Crystal & Space group & Case & Functional & Result \\
\hline
Ba$_{2}$O$_{9}$SrTi$_{3}$ & P3m1, No. 156 & +1% uniaxial strain along [1-100] & PBE & E$_{strained}$ − E$_{unstrained}$ 0.289 meV atom⁻¹; applied uniaxial stress (σ > 0 for tension) 0.805 GPa \\
TiNbGe2Si2 & F222 & +2% uniaxial strain along [010] & PET-MAD-S 1.6 (machine-learned potential) & E$_{strained}$ − E$_{unstrained}$ 3.773 meV atom⁻¹; applied uniaxial stress (σ > 0 for tension) 3.831 GPa \\
MoTe$_{2}$ & - & 2D slab, +1.5% uniaxial strain in its plane, at right angles to a shortest lattice vector & Stillinger-Weber (force field) & E$_{strained}$ − E$_{unstrained}$ 2.058 meV atom⁻¹; uniaxial membrane stress (negative in compression) 1.187 N/m \\
Br$_{2}$CdCl$_{2}$Hg & P2$_{1}$/m, No. 11 & -0.8% uniaxial strain along [010] & PBE+D3(BJ) & E$_{strained}$ − E$_{unstrained}$ 0.210 meV atom⁻¹; applied uniaxial stress (σ > 0 for tension) -0.244 GPa \\